Computed values

Ag2ZnSiSSe3 [Cm], -1.6% biaxial strain in the (100) plane
functional: DFT-LDA
cell volume per atom: 21.7 Å³ per atom

Na2MgZrTe4 (sodium magnesium zirconium telluride) [P2/m]
functional: HSE
calculated bandgap energy: 0.74 eV

Cd2Mg2S3Se [R3m]
functional: PET-OMat-S (machine-learned potential)
remark: without LO-TO splitting
highest optical phonon frequency at Γ: 358 cm-1

MgSSeTeZn2 [C2]
functional: GGA-PBEsol
cell volume per atom: 24.2 Å³ per atom

Ge2S3Se [Pm], +1% biaxial strain in the (100) plane
functional: r2SCAN+rVV10
remark: without LO-TO splitting
highest optical phonon frequency at Γ: 372 cm-1

KIn2TaSe4 [I-42m]
functional: GGA-PBEsol
Θ_D (elastic): 123.6 K

Hf3TiS8 (hafnium titanium sulfide) [C2/m]
functional: GGA-PBEsol
frequency of the lowest Γ-point optical mode (negative values denote imaginary frequencies): 51.75 cm-1

AuNiSb2 [P-3m1]
functional: AM05
DOS within ~0.2 eV of E_F: 0.420 states/eV per atom
mean Fermi speed: 7.109 10⁵ m/s

BInN2 [P-4m2]
functional: PET-OMat-S (machine-learned potential)
mean κ_lat (T = 300 K): 21.63 W/m·K
κ_L perpendicular to c at 300 K: 22.63 W/m·K
c-axis lattice thermal conductivity at 300 K: 19.64 W/m·K
average κ_L at 300 K (isotopically pure): 21.75 W/m·K

Ga6AlAsSb6 [Imm2]
functional: PET-OMAD-S (machine-learned potential)
frequency of the lowest Γ-point optical mode (negative values denote imaginary frequencies): 36.42 cm-1

intermetallic Rh2Cu3 [I4/mmm]
functional: SOGGA
remark: doubtful
net spin moment: 0.15 Bohr magnetons per atom

AsNaO4Zn [I-4], uniaxial strain ∥ [100]: +1%
functional: HSE06+BSE
binding energy of the lowest Q = 0 exciton: 0.729 eV
lowest optically allowed excitonic transition energy: 4.491 eV
BSE refractive index at 589 nm: 1.781